Simulation summary

At the HSE level, monoclinic Ca2CrVO6 (space group C2/m, no. 12) shows a total magnetic moment per atom of 0.30 μB/atom.
According to LDA, orthorhombic Y2FeC (space group Immm, no. 71) (AFM, alternating (001) planes) has a mean density of states in a window of roughly ±0.4 eV centred on E_F of 0.923 states/eV per atom and a largest single-site spin moment (m_max) of 0.407 μB.